First-principles data

Formula  System  Functional  Remark  Result
Ru(0001) surface with a full monolayer of hydrogen adsorbed at fcc sites  reaction Hf(NEtMe)4 → Hf(NEtMe)3* + NEtMe* (Hf(NEtMe)4 = tetrakis(ethylmethylamido)hafnium), 1.01 nm² cell  rev-vdW-DF2//r²SCAN+rVV10  not checked against measurements  reaction energy from the separated reactants to the adsorbed products, with the surface annealed -0.44 eV
bare Mo(110)  reaction Ru(tmm)(CO)3 → Ru(tmm)(CO)3* (between the inhibitors; Ru(tmm)(CO)3 = tricarbonyl(trimethylenemethane)ruthenium) at a full inhibitor layer of (dimethylamino)trimethylsilane (bound by SiMe3(NMe2) → SiC5H14N* + ½ H2; 2.0 per nm²), 1.54 nm² cell, gas at 10 Pa  transition-state theory on optB88-vdW//r²SCAN+rVV10  not checked against measurements; from a constrained structure, not a true saddle; its electronic state is in doubt; the inhibitors move aside, over an unknown barrier; the top may be a constrained point on the way into the layer; with estimated vibrations  Arrhenius activation energy E_a with the adsorbed state as initial state, T = 250 °C 0.39 eV; common logarithm of the forward reaction rate coefficient (per second, from the adsorbed state) at 250 °C 7.3